* Ir₄Pt₄Cu₅Ni (space group P1): DFT-HSE06 (remark: doubtful: it includes the strain energy of another functional's geometry) mixing enthalpy with respect to C2/m Ir₂Pt₂Cu₃ and C2/m Ir₂Pt₂Ni₃ 41.92 meV atom⁻¹